Calculations on interstitial O near the interface of amorphous SiO2 on amorphous InGaZnO4 (2.9 Å into the amorphous InGaZnO4 from interface 2, bonded to 2 O + 1 Zn at charge +2, bonded to 1 In + 1 Si + 2 Zn at charge -2) with r2SCAN (remark: one site in one model; a metastable level in HSE06; the glass itself may hold the carrier; its depth differs with its charge; the same calculation in HSE06 missed its lab check) yield a transition level above valence band of amorphous InGaZnO4 (0/-1) of 1.16 eV.
Calculations on near-interfacial V_O defect containing 2 added H atoms, a-Al2O3 on a-InGaZnO4 (d_int = 6.6 Å (in a-InGaZnO4, from interface #2)) with r2SCAN (remark: one site in one model; one charge is only metastable; the glass itself may hold the carrier; the passivant doesn't stay bonded at the defect; a nearby site is lower; a lower state of another sort isn't counted; includes a wider rearrangement of the stack; an unsure charge correction; the same calculation in HSE06 missed its lab check) yield a transition level above valence band of amorphous InGaZnO4 (+4/+2) of 1.68 eV.